First-principles data

crystal & system & method & surface energy [J/m²] \\
\hline
chalcopyrite BeGeAs$_{2}$ & (116) facet & r²SCAN & 1.00 \\